Calculations on a neutral O vacancy in Ba2LaTaO6 in R-3 (40-atom cell, from the pure elements) with MACE-MPA-0 (machine-learned potential) yield a defect formation energy of 6.07 eV. Calculations on a neutral Mg interstitial (Mg_i) in ordered Mg0.5Cd0.5Te in P3m1 (relative to the pure elements, supercell of 36 atoms) with DFT (PBE) (remark: doubtful: it includes the strain energy of another functional's geometry) yield a defect formation energy of 0.81 eV. With PBE+D3, we obtain for a neutral In-on-Ga antisite (InGa) in InGaZnO4 in Imma (relative to the pure elements, supercell of 28 atoms) (remark: doubtful: it includes the strain energy of another functional's geometry) a defect formation energy of 1.29 eV. With DFT (PBE), we obtain for a neutral C-on-Si antisite (CSi) (site 1 of 3) in ordered Sn0.5Si0.5C in P3m1 (relative to the pure elements, supercell of 36 atoms) a defect formation energy of 4.79 eV. With DFT-LDA, we obtain for a neutral Mo-on-Te antisite in 2H-MoTe2 in P63/mmc (under -2% of biaxial strain in the (0001) plane, 24-atom cell, Te-rich) (remark: doubtful: it includes the strain energy of another functional's geometry) a defect formation energy of 4.99 eV. With optB88-vdW, we obtain for a neutral Zr vacancy in Hf2Zr2CN3 in R-3m (32-atom cell, from the pure elements) (remark: doubtful: it includes the strain energy of another functional's geometry) a defect formation energy of 3.29 eV. With r2SCAN meta-GGA, we obtain for a neutral As-on-In antisite (site 4 of 6) in In6Ga2PAs7 in Pm (32-atom cell, from the pure elements) a defect formation energy of 2.15 eV. Calculations on a neutral vacant Os site (VOs) in orthorhombic OsB2 in Pmmn (24-atom supercell, B-rich conditions) with WC (remark: doubtful: it includes the strain energy of another functional's geometry) yield a defect formation energy of 2.69 eV. Calculations on a neutral Ga interstitial (Ga_i) in Ga2S2Te in I41md (relative to the pure elements, supercell of 30 atoms) with r²SCAN+rVV10 (remark: doubtful: it includes the strain energy of another functional's geometry) yield a defect formation energy of 2.07 eV. Calculations on a neutral As-on-W antisite (AsW) in ordered W0.5Mo0.5PAs in Cm (relative to the pure elements, supercell of 36 atoms) with r²SCAN+rVV10 (remark: doubtful: it includes the strain energy of another functional's geometry) yield a defect formation energy of 3.37 eV. Calculations on a neutral K interstitial (K_i) in K3BaSe2Cl in P4/mmm (relative to the pure elements, supercell of 28 atoms) with AM05 (remark: doubtful: it includes the strain energy of another functional's geometry) yield a defect formation energy of 1.23 eV. Calculations on a neutral Cu interstitial (Cu_i) in Al2Cu in P-3m1 (biaxially strained by +2% in the (0001) plane ({111} in cubic notation), cell of 27 atoms, aluminum-rich conditions) with SCAN (remark: doubtful: it includes the strain energy of another functional's geometry) yield a defect formation energy of 1.42 eV. With PET-OMat-S (machine-learned potential), we obtain for a neutral Se vacancy in NiTeSe in P3m1 (27-atom cell, from the pure elements) a defect formation energy of 0.96 eV. Calculations on a neutral Ta vacancy in TaNbC2 in P3m1 (36-atom cell, from the pure elements) with MS2 (remark: doubtful: it includes the strain energy of another functional's geometry) yield a defect formation energy of 4.26 eV. With SCAN, we obtain for a neutral vacant Ag site (VAg) in rock salt AgBr in Fm-3m (32-atom supercell, Ag-rich conditions) (remark: doubtful: it includes the strain energy of another functional's geometry) a defect formation energy of 0.29 eV. With DFT (PBEsol), we obtain for a neutral vacant P site (VP) in filled skutterudite LaFe4P12 (relative to the pure elements, supercell of 34 atoms) a defect formation energy of 3.38 eV.